First-principles data

Crystal & Space group & Theory & Result \\
\hline
F₂₈H₈K₁₀N₂NaRhZn₆ & P1 & HSE06 & computed fundamental gap including spin–orbit effects 4.44 eV \\
Sc7Sb9S24 & P1 & r2SCANh & computed fundamental gap including spin–orbit effects 1.97 eV; mass density 3.92 g/cm³; formation energy with respect to competing phases 55 meV/atom \\